First-principles data

| compound | space group | case | theory | remark | result | measured |
|---|---|---|---|---|---|---|
| rhombohedral CaFe₂TeF₄ | R-3m, No. 166 | - | r²SCAN+U | - | lowest energy among non-FM spin configurations, referenced to FM -72.7 meV per magnetic atom | - |
| TaBO4 | I41/amd | - | r²SCAN, Reuss's bound at 300 K | - | Reuss bulk modulus K_R at 300 K (r2SCAN) 284 GPa | - |
| orthorhombic monolithium phosphate (LiH₂PO₄) | C222, No. 21 | - | r²SCAN+D4 | - | ΔH_f -1.94 eV per atom | LiH2PO4 (Pna21): formation enthalpy = -1586.6 kJ/mol (298 K) |
| RbVP2S7 | C2 | - | r²SCAN+rVV10 | - | current spin polarization P (maximized over direction) 0.0 %; largest altermagnetic band splitting 0.00 eV; average altermagnetic spin splitting 0.000 eV | - |
| tetragonal EuCuSeF | P4/nmm, No. 129 | - | r²SCAN+rVV10 | - | maximum local moment m_max 6.72 Bohr magnetons; magnetic polarization J 1.18 T; lowest energy among non-FM spin configurations, referenced to FM 0.0 meV per magnetic atom | - |
| FeSiO3 | Pnma | - | DFT-r2SCAN | - | ΔH_f -2.10 eV per atom | FeSiO3 (phase not stated): formation enthalpy = -1205 kJ/mol |
| NaCo(CO3)2 | R-3 | no spin | DFT-r2SCAN | - | incompressibility 83 GPa | - |
| RbMoN2 | R-3m | no spin | DFT-PBE | - | calculated density 6.25 g/cm³; cohesive energy 4.45 eV per atom; total density of states (TDOS) at E_F 1.01 per eV per atom | - |
| NaCl-type copper monochloride | - | - | r²SCAN+rVV10 | - | rigidity modulus 12 GPa; elastic modulus (E) 33 GPa | CuCl (F-43m): Young's modulus = 24.8 GPa; CuCl (zincblende, F-43m): shear modulus = 8.78 GPa (Hill average from single-crystal stiffnesses, ultrasonic pulse) |
| monoclinic EuIrGaSn | C2/m, No. 12 | - | DFT (LDA) | - | maximum local moment m_max 6.61 Bohr magnetons; magnetic polarization J 0.99 T; absolute spin polarisation at the Fermi level 44 %; lowest energy among non-FM spin configurations, referenced to FM 4 meV per magnetic atom | - |
| tetragonal strontium gallium tantalate (Sr₂GaTaO₆) | I4/m, No. 87 | - | DFT-PBE | - | ΔH_f -2.75 eV per atom | - |
| cubic HfFeRh₂ | Fm-3m, No. 225 | - | DFT-r2SCAN | the magnetic order is undecided | maximum local moment m_max 3.39 Bohr magnetons; magnetic polarization J 0.76 T; absolute spin polarisation at the Fermi level 71 %; lowest energy among non-FM spin configurations, referenced to FM 2 meV per magnetic atom | - |
| tetragonal LuInN₂ | I4₁/amd, No. 141 | - | HSEsol | - | net spin moment 0.00 μB per atom | - |
| orthorhombic TbHfF₇ | Imma, No. 74 | - | DFT-PBE | 4f moments left out | net spin moment 0.00 μB per atom | - |
| cubic TaReSb | F-43m, No. 216 | - | DFT-PBE | - | ΔH_f 0.20 eV per atom | - |
| monoclinic Ni₆O₇ | C2/m, No. 12 | - | r²SCAN+U | - | calculated energy band gap 0.00 eV | - |
| orthorhombic YCoSn | Pnma, No. 62 | - | DFT-PBEsol | - | calculated density 7.57 g/cm³; total density of states (TDOS) at E_F 0.76 per eV per atom | - |
| hexagonal CsSc(SeO₃)₂ | P6₃mc, No. 186 | - | DFT-PBE | - | net spin moment 0.00 μB per atom | - |
| TeS2 | C2 | - | r²SCAN+rVV10 | - | calculated density 3.94 g/cm³; decomposition energy (negative if stable) 53 meV per atom; cohesive energy 2.83 eV per atom | - |
| Cu2Co(CN)3 | Cmc21 | - | DFT-r2SCAN | - | maximum local moment m_max 1.71 Bohr magnetons; magnetic polarization J 0.00 T; lowest energy among non-FM spin configurations, referenced to FM -5 meV per magnetic atom | - |
| tetragonal Zr₄FeNi | I422, No. 97 | - | DFT-PBE | - | calculated density 7.13 g/cm³; decomposition energy (negative if stable) 21 meV per atom; cohesive energy 5.97 eV per atom; total density of states (TDOS) at E_F 1.52 per eV per atom | - |
| orthorhombic TlCuFe₂S₄ | Fmm2, No. 42 | - | r²SCAN+rVV10 | - | calculated minimum vertical gap between the valence and conduction bands 1.05 eV | - |
| TlNi4S4 | Cmmm | - | DFT-PBE | - | V/N 20.5 Å³ per atom | - |
| CuMoCl4 | P-1 | - | r²SCAN+rVV10 | - | calculated density 3.90 g/cm³; decomposition energy (negative if stable) 57 meV per atom; cohesive energy 3.56 eV per atom | - |